{"formula": "hexafluoroacetylacetone (enol) adsorbed on 4H-SiC(0001), with one OH on each top Si atom", "case": "coverage 1.02 per nm², intact", "xc": "HSE06-D3//r2SCAN+rVV10", "remark": "not checked against measurements; an idealized termination", "energy of adsorption, negative when adsorption is favorable [eV]": -0.53}
{"formula": "C2H5-precovered (3.7 nm⁻²), Al-terminated RuAl(100) with adsorbed Ru(CO)4", "case": "periodic surface cell of 1.07 square nanometres", "xc": "optB88-vdW//rev-vdW-DF2", "remark": "the same calculation in rev-vdW-DF2 missed its lab check on clean surfaces; it may split as it lands", "E_ad (negative = bound) [eV]": -2.31, "E_ads − E_ads(clean surface), positive if weaker [eV]": 0.79}
{"formula": "pyrrole adsorbed on bare θ-TaN(0001), ending in Ta", "case": "molecular adsorption, coverage 1.12 nm⁻²", "xc": "rev-vdW-DF2", "remark": "the same calculation in r2SCAN+rVV10 missed its lab check; the surface is metastable, as it has a lower form", "energy of adsorption, negative when adsorption is favorable [eV]": -3.19}
{"formula": "AlClI2 adsorbed on the Al-terminated θ-CuAl2(001) surface", "xc": "RPBE//rev-vdW-DF2", "remark": "the same calculation in rev-vdW-DF2 missed its lab check", "E_ad (negative = bound) [eV]": -1.29, "formation energy w.r.t. Al(s) + HCl(g) + HI(g) + H2(g) [eV]": -4.03}